YInTe$_{2}$ (0001) [R$\bar{3}$m]
functional: r²SCAN
ionization potential: 3.92 eV

C-type Sc$_{2}$O$_{3}$ (111)
functional: r²SCAN
ionization potential: 6.37 eV

InAsTe (001) [Pnma]
functional: r2SCAN+rVV10
ionization potential: 5.26 eV

FeGaTeO$_{6}$ (0001) [P$\bar{3}$1c]
functional: r²SCAN
ionization potential: 8.65 eV

Al$_{2}$Si$_{2}$O$_{7}$ (11$\bar{1}$) [C2/c]
functional: r²SCAN
ionization potential: 8.33 eV

LiAlTiO4 [P4322], (001) surface
functional: r²SCAN
ionization potential: 6.44 eV

Mg$_{2}$Mn$_{2}$Nb$_{2}$O$_{9}$ (0001) [P$\bar{3}$c1]
functional: r²SCAN
ionization potential: 4.32 eV

Mg$_{4}$Sb$_{2}$O$_{9}$ (0001) [P$\bar{3}$c1]
functional: r²SCAN
ionization potential: 6.00 eV